the reaction NH3* + F* → NH2* + HF* on Ir(111)
functional: rev-vdW-DF2
stretched N-H bond length in the TS geometry (bond breaking): 1.88 Å
TS H···F distance (bond formation): 0.96 Å
ν_imag of the transition state (magnitude, slab frozen): 242 cm⁻¹
net charge on the adsorbate at the saddle point (Bader partitioning): -0.30 e
change in forward activation energy on including zero-point energy: -0.11 eV

zinc blende BN, boron on the nitrogen site, ground-state configuration in each charge state
functional: r2SCAN
remark: not checked against measurements
relaxation volume in charge state -2 with the Fermi level at the valence band maximum: 5.7 Å3
charge-state -2 relaxation volume, Fermi level pinned to the conduction band edge: 4.7 Å3
change in formation energy per unit tensile biaxial strain in the (001) plane for charge state -2 with the Fermi level at the valence band maximum: -220 meV/%
slope of defect formation energy vs. tensile strain, uniaxial stress along [110], charge -2, Fermi level at the valence band edge: -111 meV/%

dried amorphous SiO2 surface with strained, exposed Si and a free OH density of 1.4 nm⁻², S atom (bonded to H and C, and to Si of the surface) of intact adsorbed HexSH, areal coverage of 0.69 per square nanometer
functional: r2SCAN+rVV10
remark: one small patch, and a learned potential made the glass; the surface is metastable, as it has a lower form
S-H bond distance: 1.34 Å
S-C bond distance: 1.83 Å
adsorbate–surface S–Si bond length: 2.34 Å
height relative to the topmost heavy atom of the surface before adsorption: 0.6 Å

non-crystalline In–Ga–Zn oxide with [In]:[Ga]:[Zn] = 2:2:1, O atom (bonded to 3 In and 1 Zn; 2.11 Å from the defect) at interstitial H (charge +1; as a hydroxyl; nearest metals In at 2.5 Å, In at 2.7 Å, In at 2.7 Å, In at 2.7 Å and Zn at 2.7 Å)
functional: LAK on r2SCAN geometries
remark: such values missed their lab check; a learned potential made the glass; includes a lasting rearrangement of the glass
¹⁷O NMR quadrupolar coupling parameter C_Q: -1.57 MHz